Computed values

Within r2SCAN+rVV10, Na3Li(C2O4)2 (P-1) is found to have a compression modulus of 46 GPa.